Computed values

According to harmonic transition-state theory on optB88-vdW//rev-vdW-DF2, bond cleavage in CH3CH2OH* to yield CH3CHOH* and H* on Mo(110) with an acetylacetonate adlayer of 2.3 ligands nm⁻² (1.75 nm² cell, acac: acetylacetonate) (remark: the same calculation in rev-vdW-DF2 missed its lab check on clean surfaces' barriers; the layer has a lower arrangement that the search missed) has a base-10 logarithm of the forward reaction rate constant in s⁻¹ at 200 °C of 1.8, a base-10 logarithm of the forward reaction rate constant in s⁻¹ at 300 °C of 3.7, a base-10 logarithm of the forward reaction rate constant in s⁻¹ at 400 °C of 5.0 and a log10 of the reverse rate constant in s⁻¹ at 300 °C, per site at unit coverages of 5.1.
According to HISS, a Ge dangling bond (backed by three Ge) with added Cl near the interface of GeO2 on Ge(001) (0.8 Å into the Ge from interface 1) (remark: one site in one model; the site was built around H, so may be tight; a lower structure may be missing; not checked against measurements) has a detachment energy of chlorine as a free atom, with the charge state staying at 0 of 2.83 eV, a binding energy Eb with respect to a free Cl atom (EF at the Ge VBM, Eb > 0 if bound) of 2.83 eV, a binding energy Eb with respect to a free Cl atom (EF at Ge mid-gap, Eb > 0 if bound) of 2.68 eV and a binding energy Eb with respect to a free Cl atom (EF at the Ge CBM, Eb > 0 if bound) of 2.22 eV.
According to LAK on r2SCAN geometries, an O vacancy holding one H (charge 0; as H on metal; the missing O was bonded to 3 In; nearest metals In at 2.1 Å, In at 2.2 Å, In at 2.8 Å, In at 2.9 Å and In at 3.5 Å) in amorphous In-Zn oxide (In:Zn = 2:1) (remark: not checked against measurements; a learned potential made the glass; the structure isn't a minimum in HSE06; this form is never the stable one in HSE06) has a standard deviation of the complete electron paramagnetic resonance line shape from hyperfine coupling to indium, gallium and hydrogen nuclei of 258.1 mT, a standard deviation of the full EPR spectrum due to In, Ga and H hyperfine splittings excluding the largest-contributing nucleus of 173.4 mT and a participation ratio (PR) of the spin density as a fraction of a roughly 170-atom cell of 0.053.
At the binary-encounter-Bethe (BEB) theory on G0W0 levels//ωB97X-D3(BJ) level, gaseous PdH2 (name: palladium dihydride) (remark: not checked against measurements; a species has a lower, rearranged form) shows an electron-impact total ionization cross section (TICS) at 70 eV of 7.21 Å², an electron-impact total ionization cross section (TICS) at 100 eV of 7.10 Å², an electron-impact total ionization cross section (TICS) at 200 eV of 5.85 Å², an electron-impact total ionization cross section (TICS) at 500 eV of 3.58 Å² and an electron-impact total ionization cross section (TICS) at 1000 eV of 2.21 Å².
According to G0W0@ωB97X-D3(BJ)//ωB97X-D3(BJ), gaseous InH(OH2) (name: aquahydridoindium) (remark: not checked against measurements) has a negative of the energy of occupied level 2 relative to vacuum, counted from the highest, degenerate levels grouped of 11.6 eV, a negative of the energy of occupied level 3 relative to vacuum, counted from the highest, degenerate levels grouped of 13.5 eV, a negative of the energy of occupied level 4 relative to vacuum, counted from the highest, degenerate levels grouped of 15.4 eV, a negative of the energy of occupied level 5 relative to vacuum, counted from the highest, degenerate levels grouped of 19.5 eV, a negative of the energy of occupied level 6 relative to vacuum, counted from the highest, degenerate levels grouped of 23.9 eV and a negative of the energy of occupied level 7 relative to vacuum, counted from the highest, degenerate levels grouped of 32.9 eV.
At the optB88-vdW//rev-vdW-DF2 level, Al(Me-amd)Cl* + Cl* formation from Al(Me-amd)Cl2* on the Al/Ru-terminated (110) facet of RuAl (Me-amd: N,N'-dimethylacetamidinate) (remark: this method puts whole depositions too far uphill) shows a ΔE of reaction with adsorbates at infinite separation of -0.03 eV.
According to DFT (r2SCAN), a Pb substitutional on Zr (PbZr) in m-zirconia (spin state with total moment 1 μB for defect charge -1 and 0 μB for defect charge -2) (remark: one charge is never the lowest (negative U); the host also self-traps holes; such energies were too low in their lab check) has an Eem for hole capture at q = -2 (vertical, if radiative) of 1.34 eV and a vertical absorption energy for exciting a valence band electron to the defect at charge -1 of 3.13 eV.
According to DFT (r2SCAN), BAs (F-43m) with 6.25% of the As atoms replaced by S (2.3×10²¹ cm⁻³) (without spin-orbit coupling, periodic arrangement of neutral dopant atoms, undoped bulk r2SCAN cell dimensions) (remark: not checked against measurements) has a folding-corrected band slope dE/dk at the Fermi surface relative to the undoped band's of 0.97, a retained spectral weight (unfolded band, Fermi surface) of 91 %, a S-projected weight of the band at EF of 8.7 % and a projected weight of the undoped band on the atom to be replaced, at the Fermi surface of 3.4 %.
At the r2SCAN+rVV10 level, the ligand transfer F* + Zn(C2H5)2 → C2H5* + ZnF(C2H5), which hands C2H5 to a top Al atom (originally bonded to 2 O and 2 F) on amorphous Al2O3 surface with an F coverage of 7.2 nm⁻² (1.11 nm² slab cell) (remark: one patch of a glass that a learned potential made; the surface is metastable, as it has a lower form) shows a difference in zero-point energy between the transition state and the adsorbed state (TS minus adsorbed) of 0.00 eV, a ΔZPE‡ (separated reactants → TS) of 0.03 eV, a zero-point correction to the adsorption energy before reaction of 0.03 eV and a reaction ZPE change, ΔZPE_rxn (separated products minus separated reactants) of 0.01 eV.
At the r2SCAN + one-dimensional multiphonon theory with HSE06 coupling level, a B–vacancy defect pair (BGa–VAs) in gallium arsenide (GaAs) (spin state with total moment 0 μB for defect charge +3 and 1 μB for defect charge +2) (remark: one charge is never the lowest (negative U); such values missed their lab check badly, and real capture can be far faster) shows a hole trapping cross-section at 300 K, direct multiphonon mechanism, trap charge +2 before capture of 2.1e-19 cm².
At the RPBE//r2SCAN+rVV10 level, the reaction O-H* + ZrBr4 → O-ZrBr3* + HBr (first ligand exchange) on hydroxylated m-HfO2(-111) (2.3 terminal OH nm⁻², 2.3 bridging OH nm⁻²) (A_cell = 1.31 nm²) (remark: r2SCAN+rVV10 missed its lab check on barriers; a barrierless path may exist; a higher saddle may lie on the way; a lower path may exist; other bonds change too) shows a reaction barrier with respect to the adsorbed initial state of 0.64 eV, a transition-state energy relative to the separated reactants of 0.27 eV and a backward activation energy from the adsorbed product complex of 0.31 eV.
At the HSE06 on r2SCAN geometries level, an In atom (with a share of the trapped electrons; neighbours O at 2.10, 2.15 and 2.34 Å; nearest metal In at 2.91 Å; 3.73 Å from the defect) at interstitial H (charge -1; as a hydroxyl; nearest metals Zn at 2.4 Å, In at 2.5 Å, Zn at 2.6 Å, In at 2.7 Å and Zn at 2.7 Å) in amorphous In-Zn oxide (In:Zn = 1:2) (remark: such values missed their lab check, which had only other elements; a learned potential made the glass; it may ionize in a larger cell; metals trap two of the electrons, and in HSE06 such forms are almost never as stable as charge +1) shows a C_Q(¹¹⁵In) of 329 MHz and an EFG asymmetry parameter η of 0.53.
At the HSE06 on r2SCAN geometries level, an O atom (bonded to 2 Ga and 1 Zn; 3.90 Å from the defect) at interstitial H (charge -1; as H on metal; nearest metals Zn at 1.7 Å, Zn at 1.7 Å, Zn at 2.8 Å, Zn at 3.1 Å and Ga at 3.2 Å) in a-Ga-Zn-O (cation ratio Ga:Zn = 1:1) (remark: such values missed their lab check; a learned potential made the glass; usually not the lowest form at this charge) shows a ¹⁷O NMR quadrupolar coupling parameter C_Q of 4.14 MHz.
At the PBEsol on HSE06 geometries level, a La–W defect pair (LaHf–WHf) in HZO (HfZrO4) (Pc) (polar orthorhombic phase, Hf and Zr in alternate (001) planes, charge -1, spin 1, about C1 symmetry, nucleus: O with 1 W at 2.07 Å, 1 Hf at 2.14 Å and 1 Zr at 2.15 Å, 2.07 Å from the atom with the most spin) (remark: the sign means little, as η is near 1) shows a ¹⁷O NQCC of 2.44 MHz.
At the r2SCAN with HSE06 band edges level, B on Ga's site in Ga3AlP4 (P-43m) (an ordered alloy, with the pure elements as reservoirs) (remark: not checked against measurements) shows an E_form (EF at midgap) of 1.40 eV and a thermodynamically stable charge state at EF = E_VBM + Eg/2 of 0.00 e.
At the rev-vdW-DF2//r2SCAN+rVV10 level, the reaction O(surface) + 2 HF(g) → 2 F(surface) + H2O(g) on fluorinated anatase TiO2(001) with 4.7 terminal F/nm², after 2:1 F-for-O substitution at 1.6 O/nm² (1.28 nm² slab cell) (remark: not checked against measurements; a rebuilt layer, which a real surface needn't reach) shows an avg. reaction energy, zero to current coverage of -1.26 eV and a mean energy change of the reaction on going from 0.8 nm⁻² to this coverage of -1.22 eV.